## monoclinic Sr2PaScAs4 (P2/m, No. 10)
r²SCAN shifted to the HSE06 gap + spin-orbit coupling results
refractive index at 43° from [001] at a wavelength of 589 nm: 3.27
refractive index at 589 nm in a direction 24° from the a axis: 3.75
refractive index for 589 nm light polarised parallel to the b-axis: 3.82

## Ca2Pd3As (R-3m)
DFT-r2SCAN results
E_form: -0.81 eV/atom

## cubic BaSc2O4 (Fd-3m, No. 227)
DFT-r2SCAN results
mean net atomic charge of Ba from Bader analysis: 1.51 e
mean net atomic charge of Sc from Bader analysis: 2.09 e
mean net atomic charge of O from Bader analysis: -1.42 e

## monoclinic NaFeS2 (C2/m, No. 12)
r²SCAN+rVV10 results
iron 3d occupation number per atom: 6.3
VBM-referenced center of mass of the occupied Fe 3d partial DOS: -3.55 eV
sulfur 3p occupation number per atom: 4.9
VBM-referenced center of mass of the occupied S 3p partial DOS: -2.58 eV